We ran HSE06 on a substitutional B impurity at the Mg site adjacent to a substitutional F impurity at the O site (B(Mg)–F(O)) in MgO (magnesium oxide) (charge +1, spin 1/2, about Cs symmetry, nucleus: F with 5 Mg at 2.00 to 2.20 Å, part of the defect, 2.75 Å from the atom with the most spin) (remark: in a test radical the isotropic part was over 25% off the all-electron value) and found that its isotropic ¹⁹F hyperfine coupling constant is 377 MHz and its anisotropic ¹⁹F hyperfine constant b (A∥ = a + 2b) is 28.6 MHz. We ran PBEsol on HSE06 geometries on a substitutional Cl impurity at the C site adjacent to interstitial F (Cl(C)–F(i)) in 4H-silicon carbide (4H polytype, charge +1, spin 1/2, on the hexagonal site of C, about C1 symmetry, nucleus: F with 1 Si at 1.75 Å, part of the defect, 2.81 Å from the atom with the most spin) (remark: in a test radical the isotropic part was over 25% off the all-electron value) and found that its isotropic ¹⁹F hyperfine coupling constant is -1.74 MHz and its anisotropic ¹⁹F hyperfine constant b (A∥ = a + 2b) is 1.87 MHz. We ran r2SCAN on HSE06 geometries on Ba on Hf's site next to interstitial F in monoclinic HfO2 (space group P21/c) (charge 0, spin 1/2, about C1 symmetry, nucleus: F with 3 Hf at 2.17 to 2.66 Å, 2 O at 2.27 to 2.37 Å and 1 Ba at 2.40 Å, part of the defect, 3.02 Å from the atom with the most spin) (remark: a lower, rearranged state exists; in a test radical the isotropic part was over 25% off the all-electron value) and found that its isotropic ¹⁹F hyperfine coupling constant is -2.02 MHz and its anisotropic ¹⁹F hyperfine constant b (A∥ = a + 2b) is 1.95 MHz. We ran PBEsol on HSE06 geometries on a substitutional F impurity at the O site adjacent to a substitutional Ge impurity at the Al site (F(O)–Ge(Al)) in sapphire (alumina) (charge -1, spin 1/2, about C1 symmetry, nucleus: F with 3 Al at 1.80 to 2.02 Å, part of the defect, 2.24 Å from the atom with the most spin) (remark: this charge is never the stable one; in a test radical the isotropic part was over 25% off the all-electron value) and found that its isotropic ¹⁹F hyperfine coupling constant is -53.3 MHz and its anisotropic ¹⁹F hyperfine constant b (A∥ = a + 2b) is 22.9 MHz.